DFT results

compound & symmetry & case & functional & remark & formation energy [eV] \\
\hline
Y2Sn3Sb & I41/amd & neutral Y vacancy, 24-atom cell, from the pure elements & PET-MAD-S 1.6 (machine-learned potential) & - & 3.42 \\
Zn2RbBO3Br2 & No. 155 & neutral V_B center, 36-atom cell, from the pure elements & DFT-PBEsol & - & 11.14 \\
Pt2MnSe6 & - & neutral V_Pt center in a sheet, 27-atom cell, from the pure elements & PET-OMat-S (machine-learned potential) & - & 2.78 \\
AlIrMo4Nb2 & No. 6 & neutral V_Al center, 32-atom cell, from the pure elements & DFT-r2SCAN & - & 3.87 \\
HfVPd3Te10 & P1 & neutral Te vacancy (site 9 of 10), 30-atom cell, from the pure elements & DFT-HSE06 & doubtful: it includes the strain energy of another functional's geometry & 1.29 \\
NiCr2B2 & No. 127 & neutral B_Ni center, 40-atom cell, from the pure elements & MACE-MPA-0 (machine-learned potential) & - & 0.78 \\
ordered Sn0.0625Ge0.875Si0.0625 & No. 160 & neutral V_Ge center (site 9 of 14), 48-atom cell, from the pure elements & DFT-HSE06 & doubtful: it includes the strain energy of another functional's geometry & 2.90 \\
GeSi2C3 & No. 8 & neutral Ge_C center (site 1 of 3), 54-atom cell, from the pure elements & DFT-r2SCAN & doubtful: the cell isn't fully relaxed & 1.90 \\